{"compound": "Al2 In1 Pd1 Rh2 Zr3", "space_group": "Amm2", "method": "SevenNet-l3i5 (machine-learned potential)", "remark": "doubtful: it relaxed to a cell whose proportions differ from the given one's by over 8%", "formation energy [eV per atom]": -0.79}
{"compound": "Cd2 Mg1 Te4 Zn1", "space_group": "Cm", "method": "r2SCAN", "remark": "doubtful: it includes the strain energy of another functional's geometry", "formation energy [eV per atom]": -0.67}